Calculated properties

crystal & symmetry & case & experiment & functional & remark & result \\
\hline
FeSi-type CoSi & - & - & - & r2SCAN & - & cell volume per atom 11 Å³/atom \\
CaAuZn$_2$Ge & No. 107 & - & - & PET-OMat-S (machine-learned potential) & - & compression modulus 67 GPa \\
TaNbPt$_2$Pd$_8$ & No. 12 & - & - & r2SCAN+SOC & - & cell volume per atom 15 Å³/atom \\
LuIrCoIn & F-43m & - & - & OFR2 & - & formation energy per atom -0.4 eV/atom \\
Sn3Si2 & I41/amd & - & - & optB88-vdW & - & cell volume per atom 30 Å³/atom \\
LiVOsSi & No. 216 & - & - & vdW-DF-cx & doubtful: the gap is so narrow that the bands may be crossed or inverted & calculated band gap E$_g$ 0.1 eV \\
Rh4Ni & Immm & - & - & MACE-MPA-0 (machine-learned potential) & - & formation energy per atom 0.0 eV/atom \\
InGa3PSb2As & Pmm2 & - & - & MS1 & - & calculated band gap E$_g$ 0.0 eV \\
GaAl$_4$N$_2$As$_3$ & No. 119 & cell parameters taken from GaAl$_4$N$_2$P$_3$ & - & r2SCAN & without LO-TO splitting & top zone-centre optical mode 601 cm-1 \\
Rh$_3$CuIn$_4$ & No. 123 & - & - & MS1 & doubtful: it includes the strain energy of another functional's geometry & formation energy per atom -0.3 eV/atom \\
AlN & R3m & - & AlN (hexagonal, P63mc): bulk modulus = 207.9 GPa & r2SCAN & - & compression modulus 212 GPa \\
Nb3Hg & Pm-3n & - & - & vdW-DF2 & - & density of states within about 0.2 eV of the Fermi energy 1.731 states/eV per atom \\